Q: What does PBEsol give for structurally amorphous Ru30Al45N25 (melt-quenched) (remark: its elements have begun to separate, so it may depend on the cell's size; not fully relaxed; a learned potential made the glass)?
A: The typical spacing between each nitrogen atom and the closest other nitrogen atom is 2.77 Å, the typical interatomic distance from nitrogen to the closest ruthenium is 3.30 Å, the typical interatomic distance from nitrogen to the closest aluminum is 1.86 Å, the typical spacing between each ruthenium atom and the closest other ruthenium atom is 2.52 Å, the typical interatomic distance from ruthenium to the closest aluminum is 2.50 Å and the typical spacing between each aluminum atom and the closest other aluminum atom is 2.67 Å.